Calculated properties

compound  symmetry  theory  lattice thermal conductivity along a at 300 K by the Boltzmann equation in r2SCAN [W/(m K)]  lattice thermal conductivity along b at 300 K by the Boltzmann equation in r2SCAN [W/(m K)]  lattice thermal conductivity along c at 300 K by the Boltzmann equation in r2SCAN [W/(m K)]  free path beyond which half of the heat is carried at 300 K by the Boltzmann equation in r2SCAN [nm]  mean lattice thermal conductivity with one isotope of each element at 300 K by the Boltzmann equation in r2SCAN [W/(m K)]  share of the heat-carrying phonons' scattering that is by four-phonon collisions at 300 K by the Boltzmann equation in r2SCAN [%]
Au3InO6  C2/m  DFT-r2SCAN  1.16  3.23  3.31  8.4  2.57  21.7
Li6Hf2Zr5TiNi8In6Pb2  R3m  DFT-r2SCAN  6.33  6.33  3.50  50.3  5.54  3.8
Ra3GaN3  P2_1/c  DFT-r2SCAN  0.84  1.26  1.26  16.0  1.13  6.3
CsKIn2Sb8  C2  r2SCAN+rVV10  1.23  0.69  0.32  16.6  0.73  17.0